compound, system, method, remark, bonded Ru–H distance [Å], bonded Ru–O distance [Å], shortest Ru–Ru bond length [Å], Ru-Ru bond length (max) [Å], length of the Ru-Si bond to the adsorbed species [Å]
(0001) face of ruthenium with 25% of its hcp hollows filled by oxygen in a 2×2 superstructure, "surface Ru atom (bonded to H, O and 9 Ru, and to Si of the adsorbate; 1.0 Å below the adsorbate-free surface's top heavy atom; one of 2 alike) beside reacted SiH3(NMe2) (split into C2H7NSi (on Ru) and 2 × H (on Ru)), at a coverage of 0.99/nm²", r2SCAN+rVV10, other products may be lower, 1.80, 2.06, 2.67, 2.81, 2.34